Compound  Space group  Functional  Remark  Energy of mixing from CaRu2BSi2 and CaRu2BSn2 in the P4/mmm structure [meV/atom]
CaRu2BSnSi  P4mm, tetragonal  BEEF-vdW  doubtful: it includes the strain energy of another functional's geometry  -31.21